Calculated properties

Within HISS, interstitial H near the Si(111)/SiO$_{2}$ interface (host a-SiO$_{2}$, depth from interface 1: 2.0 Å, bonded neighbors: 1 O at q = +1, 1 Si at q = -1) (remark: one site in one model; its rebonding leaves an atom further out short of a bond; the defect moves or rebonds away from this site; its depth differs with its charge; the same calculation in HSE06 missed its lab check) is found to have an effective Hubbard correlation energy U of the defect at charge 0 of 0.43 eV.

an Al vacancy near the interface of pseudomorphic Al0.5Ga0.5N on GaN(0001) (1.0 Å into the Al0.5Ga0.5N from interface 2, the N face, (000-1), of GaN against Al0.5Ga0.5N, at a site bonded to 4 N) was studied in HISS (remark: one site in one model; the defect moves or rebonds away from this site; not converged with the cell's size; the same calculation in HSE06 missed its lab check), where its effective Hubbard correlation energy U of the defect at charge +3 equals 0.90 eV.

Within r2SCAN meta-GGA, interstitial O near the a-HfO$_{2}$/a-SiO$_{2}$ interface (within the a-HfO$_{2}$ film, 2.1 Å away from interface no. 2, (1 Hf, 1 Si)-coordinated at net charge 0, (2 Hf, 1 Si)-coordinated at net charge -2) (remark: one site in one model; the defect moves or rebonds away from this site; its depth differs with its charge; the same calculation in HSE06 missed its lab check) is found to have an effective Hubbard correlation energy U of the defect at charge -1 of -0.24 eV.

Within HSE06 hybrid DFT, interstitial O near the interface of SiO2 on GaN(1-100) (0.5 Å into the amorphous SiO2 from interface 1, bonded to 2 Si at charge 0, bonded to 2 Si at charge -2) (remark: one site in one model; the defect moves or rebonds away from this site; not converged with the cell's size; this method missed its lab check) is found to have an effective Hubbard correlation energy U of the defect at charge -1 of -0.88 eV.

an H atom in an interstitial position near the boundary between orthorhombic Hf$_{0.5}$Zr$_{0.5}$O$_{2}$(100) and amorphous SiO$_{2}$ (host a-SiO$_{2}$, depth from interface 1: 1.8 Å, bonded neighbors: 1 O at q = +1, 1 Si at q = -1) was studied in HISS (remark: one site in one model; the H stays a proton, with its electrons on the stack's own atoms; the same calculation in HSE06 missed its lab check), where its effective Hubbard correlation energy U of the defect at charge 0 equals -2.77 eV.

an O vacancy near the interface of SiO2 on the polar faces of Al0.25Ga0.75N (3.6 Å into the amorphous SiO2 from interface 1, the metal face, (0001), of Al0.25Ga0.75N against SiO2, at a site bonded to 2 Si) was studied in r2SCAN meta-GGA (remark: one site in one model; the same calculation in HSE06 missed its lab check), where its effective Hubbard correlation energy U of the defect at charge +1 equals 0.57 eV.

C interstitial near the interface of SiO$_{2}$ on the (0001) and (000-1) faces of 4H-SiC, model 3 (0.9 Å into the amorphous SiO2 from interface 1, the Si face, (0001), of 4H-SiC against SiO2, bonded to 1 C + 1 H at charge +2, bonded to 1 C + 1 H + 1 Si at charge -2) was studied in HSE06 hybrid DFT (remark: one site in one model; the defect moves or rebonds away from this site; this method missed its lab check), where its effective Hubbard correlation energy U of the defect at charge +1 equals 0.58 eV, its effective Hubbard correlation energy U of the defect at charge 0 equals 2.48 eV and its effective Hubbard correlation energy U of the defect at charge -1 equals 0.35 eV.

Within r2SCAN meta-GGA, a near-interfacial O vacancy in the Al$_{2}$O$_{3}$/InAs(001) heterostructure (In-terminated substrate) (3.2 Å into the amorphous Al2O3 from interface 2, the lower cation-terminated (001) face of InAs against Al2O3, at a site bonded to 3 Al) (remark: one site in one model; includes a wider rearrangement of the stack; a nearby site is lower; a lower state of another sort isn't counted; a lower structure may be missing; the same calculation in HSE06 missed its lab check) is found to have an effective Hubbard correlation energy U of the defect at charge +1 of -2.58 eV.

Within TASK, an interstitial H atom near the interface of Si$_{3}$N$_{4}$ with GaN(1$\bar{1}$00) (host a-Si$_{3}$N$_{4}$, depth from interface 2: 4.6 Å, bonded neighbors: 1 N at q = +1, 1 Si at q = -1) (remark: one site in one model; the same calculation in HSE06 missed its lab check) is found to have an effective Hubbard correlation energy U of the defect at charge 0 of -4.62 eV.

Within HSE06 hybrid DFT, interstitial H near the Si(001)/HfSiO$_{4}$ interface (0.2 Å into the amorphous HfSiO4 from interface 1, the upper (001) face of Si against HfSiO4, bonded to 1 Hf + 1 Si at charge +1, bonded to 1 Si at charge -1) (remark: one site in one model; includes a wider rearrangement of the stack; its rebonding leaves an atom further out short of a bond; not converged with the cell's size; this method missed its lab check) is found to have an effective Hubbard correlation energy U of the defect at charge 0 of -1.65 eV.

Within HISS, interstitial O near the a-HfO$_{2}$/a-Al$_{2}$O$_{3}$ interface (4.9 Å from interface 1 in a-Al$_{2}$O$_{3}$, coordinated by 2 Al and 1 O in the 0 charge state and by 3 Al in the -2 charge state) (remark: one site in one model; the defect moves or rebonds away from this site; not converged with the cell's size; its depth differs with its charge; the same calculation in HSE06 missed its lab check) is found to have an effective Hubbard correlation energy U of the defect at charge -1 of -0.57 eV.

one N atom replacing one O atom in amorphous In-Ga oxide (In:Ga atomic ratio 1:5) (averaged over sites) was studied in DD-PBE0 (remark: a learned potential made the glass; not checked against measurements, and a related check on crystals missed; a single hole may be bound too weakly), where its effective U of the defect equals 0.24 eV.

a regular Si atom (as a self-trapping site) near the interface of SiO2 on Si3N4 (2.4 Å into the amorphous Si3N4 from interface 1, at a site bonded to 4 N) was studied in TASK (remark: one site in one model; the same calculation in HSE06 missed its lab check), where its effective Hubbard correlation energy U of the defect at charge -1 equals 0.97 eV.

an In vacancy near the interface of Al$_{2}$O$_{3}$ on cation-terminated In$_{0.5}$Ga$_{0.5}$As(001) (6.4 Å into the In0.5Ga0.5As from interface 2, the lower cation-terminated (001) face of In0.5Ga0.5As against Al2O3, at a site bonded to 4 As) was studied in TASK (remark: one site in one model; the defect moves or rebonds away from this site; the same calculation in HSE06 missed its lab check), where its effective Hubbard correlation energy U of the defect at charge +2 equals -1.00 eV, its effective Hubbard correlation energy U of the defect at charge +1 equals 1.21 eV, its effective Hubbard correlation energy U of the defect at charge 0 equals -0.76 eV and its effective Hubbard correlation energy U of the defect at charge -1 equals 0.42 eV.

H_i near the HfO$_{2}$/SiO$_{2}$/Si$_{0.5}$Ge$_{0.5}$(001) interface (Si$_{0.5}$Ge$_{0.5}$ strained to Si) (interface 1 (upper Si$_{0.5}$Ge$_{0.5}$(001) against SiO$_{2}$) + 1.3 Å into a-SiO$_{2}$, 1 Si bonds at charge +1, 1 Si bonds at charge -1) was studied in TASK (remark: one site in one model; its rebonding leaves an atom further out short of a bond; not converged with the cell's size; the same calculation in HSE06 missed its lab check), where its effective Hubbard correlation energy U of the defect at charge 0 equals -0.38 eV.

Within HISS, interstitial O near the a-HfO$_{2}$/a-InGa$_{3}$Zn$_{2}$O$_{8}$ interface (on the amorphous InGa$_{3}$Zn$_{2}$O$_{8}$ side of interface 1 at 0.3 Å, 1 O + 2 Zn neighbours in the +1 state and 2 Hf + 2 Zn in the -2 state) (remark: one site in one model; includes a wider rearrangement of the stack; the same calculation in HSE06 missed its lab check) is found to have an effective Hubbard correlation energy U of the defect at charge -1 of -0.54 eV.